Simulation summary

| compound | space group | case | functional | remark | substitution energy [eV] |
|---|---|---|---|---|---|
| gamma-Ti3O5 | - | Ti-site Cu (Cu_{Ti}) (site 2 of 2), substitution level 1/12 | DFT-r2SCAN | - | 3.56 |
| InGa6P3As4 | R3m | Ga-site Fe (Fe_{Ga}) (site 1 of 6), substitution level 1/18 | PET-OMat-S+D3(BJ) (machine-learned potential) | - | 1.54 |
| Ca2Ru2O7 | I4_1/amd | Ru-site Se (Se_{Ru}), substitution level 1/8 | DFT (LDA) | doubtful: it includes the strain energy of another functional's geometry | 1.32 |
| Ag3AsS4 | Pmn2_1 | Ag-site Na (Na_{Ag}) (site 2 of 2), substitution level 1/12 | DFT-r2SCAN | - | -1.85 |
| Pt3Si | C2/m | Bi substituting for Si, 1 in 8 | SCAN+rVV10 | doubtful: it includes the strain energy of another functional's geometry | 3.80 |
| NiAl2O4 | Fd-3m | Ge substituting for Al, 1 in 16 | r2SCAN+rVV10 | doubtful: it includes the strain energy of another functional's geometry | 1.34 |
| CaGeO3 perovskite | Pnma | Na substituting for Ca, 1 in 8 | DFT-HSE06 | - | 5.91 |
| V3B2 | P4/mbm | vanadium-site La (La_{V}) (12-fold site), substitution level 1/18 | DFT-r2SCAN | doubtful: it includes the strain energy of another functional's geometry | 6.59 |
| ScAu2Al | Fm-3m | Al-site Ga (Ga_{Al}), substitution level 1/8 | r2SCAN+rVV10 | - | 0.33 |
| inverse perovskite Ba3PbO | - | Pb-site Sb (Sb_{Pb}), substitution level 1/7 | DFT-HSE06 | doubtful: it includes the strain energy of another functional's geometry | -0.85 |
| ordered Sn0.5Si1.5GeC | P3m1 | Si-site In (In_{Si}) (next to 3 C and 1 Ge), substitution level 1/12 | DFT-r2SCAN | - | -1.11 |
| Pb5CdS3Se3 | Pmm2 | S-site I (I_{S}) (site 1 of 3), substitution level 1/6 | DFT-PBEsol | - | 0.65 |
| ordered In0.625Ga0.375Sb | P1 | Ga-site Ge (Ge_{Ga}) (site 3 of 3), substitution level 1/6 | DFT-HSE06 | doubtful: it includes the strain energy of another functional's geometry | 1.19 |
| In2AlBP4 | Amm2 | Al-site Ga (Ga_{Al}), substitution level 1/4 | r2SCAN+SOC | - | 0.47 |
| LaCu4P3 | P4/mmm | P-site As (As_{P}) (4-fold site), substitution level 1/12 | DFT-r2SCAN | - | 0.23 |
| Hf3Zr2CN4 | I4/mmm | Zr-site Bi (Bi_{Zr}), substitution level 1/10 | DFT-HSE06 | - | 7.74 |